[DFT-PBE] Hf2ZrCN2 (P3m1): average DOS within approximately ±0.4 eV of the Fermi level = 0.288 states/eV per atom
[DFT-PBE] cubic perovskite BaRuO3 (Pm-3m), Pb substituting for Ba, 1 in 7: average DOS within approximately ±0.4 eV of the Fermi level = 0.644 states/eV per atom, spin polarisation in the vicinity of the Fermi level = -0.55 %, cell spin magnetic moment = 9.55 μB, max. atomic spin moment ms = 0.965 μB
[PBEsol+U] BaSrTiNbO6 (Pmmm): average DOS within approximately ±0.4 eV of the Fermi level = 0.226 states/eV per atom
[rSCAN] NaBaGa3P4 (P-43m) (remark: doubtful): average DOS within approximately ±0.4 eV of the Fermi level = 0.106 states/eV per atom
[DFT-PBEsol] TaRuCo2 (P4/mmm), neutral Co vacancy, 32-atom cell: average DOS within approximately ±0.4 eV of the Fermi level = 1.119 states/eV per atom
[AM05] Heusler LiPd2Ga (Fm-3m), neutral V_Pd defect, 32-atom cell (remark: doubtful): average DOS within approximately ±0.4 eV of the Fermi level = 0.366 states/eV per atom
[WC] ordered Ta0.6Nb0.4C (I4/mmm), B_C defect (next to 4 Nb and 2 Ta), 20% B: average DOS within approximately ±0.4 eV of the Fermi level = 0.332 states/eV per atom
[r2SCAN+rVV10] ScVS2Se2 (P3m1): average DOS within approximately ±0.4 eV of the Fermi level = 0.319 states/eV per atom, spin polarisation in the vicinity of the Fermi level = 11.80 %, max. atomic spin moment ms = 0.939 μB
[DFT (r2SCAN)] ordered InP0.25As0.5Sb0.25 (Cmmm), neutral P_i defect, 32-atom cell: average DOS within approximately ±0.4 eV of the Fermi level = 0.358 states/eV per atom
[DFT (LDA)] Nb3B2 (P4/mbm): average DOS within approximately ±0.4 eV of the Fermi level = 0.322 states/eV per atom
[DFT-PBEsol] Ga4As3Bi (Pmm2), Si_As defect (site 1 of 2), 8.33% Si: average DOS within approximately ±0.4 eV of the Fermi level = 0.095 states/eV per atom
[DFT-PBE] Hf3WO8 (P1) (remark: doubtful): average DOS within approximately ±0.4 eV of the Fermi level = 0.409 states/eV per atom